First-principles data

a TlSn2Se3(103) slab in No. 71 was studied in RPBE (remark: relaxed again to a volume 9% larger than its try's), where its adsorption energy of CO by RPBE equals -0.02 eV, its adsorption energy of COOH by RPBE equals 0.13 eV and its adsorption energy of CO less that of COOH by RPBE equals -0.15 eV.
Within RPBE, the (111) surface of Hf2Ir6H in Fm-3m is found to have an adsorption energy of CO by RPBE of -1.909 eV.
a Nb2AlB6(10-13) slab in No. 191 was studied in RPBE, where its adsorption energy of CO by RPBE equals -0.90 eV.
Within RPBE, an Y3Pd2Au3(110) slab in No. 123 is found to have an adsorption energy of CO by RPBE of -1.01 eV.